DFT results

HSE06@PBE gives Pb2ZnI6 (P3m1) (on the lattice of Pb2CdI6) a theoretical lowest direct band-gap energy E_dir of 2.304 eV. AM05 gives tetragonal ordered Sn0.1Si0.4Ge0.5 (I-4) (-1% uniaxial deformation along [001]) a theoretical lowest direct band-gap energy E_dir of 1.285 eV. r²SCAN+rVV10 predicts that trigonal ordered In0.75Al0.25Sb (P3m1) has a theoretical lowest direct band-gap energy E_dir of 0.468 eV. B3LYP gives trigonal PbZn3S4 (lead zinc sulfide) (P3m1) a theoretical lowest direct band-gap energy E_dir of 2.384 eV. HSE06@PBE gives HfZrO4 (Pc) (-1% biaxial strain in the (001) plane) a theoretical lowest direct band-gap energy E_dir of 6.221 eV. mBJ gives monoclinic Zn2SO4 (P2/c) a theoretical lowest direct band-gap energy E_dir of 4.005 eV. LDA gives W3MoSe8 (Pmm2) (+1.6% uniaxial strain along [100]) a theoretical lowest direct band-gap energy E_dir of 1.253 eV. GW (G₀W₀@PBE) gives orthorhombic ordered Ge0.5Si0.5O2 (Cmmm) (-2.4% uniaxial deformation along [001]) a theoretical lowest direct band-gap energy E_dir of 5.874 eV.